Computed values

diamond cubic silicon, Ga–Zn complex (Ga_Si–Zn_Si), charge 0, spin 1/2, about Cs symmetry, nucleus: Si with 4 Si at 2.35 to 2.36 Å, 2.35 Å from the atom with the most spin, mean of 2 alike / HSE06 (remark: probably depends on the cell's size) / net spin on the atom (in its Voronoi cell): 0.029 electrons / net p spin on the atom (in its PAW sphere): 0.011 electrons / net d spin on the atom (in its PAW sphere): 0.002 electrons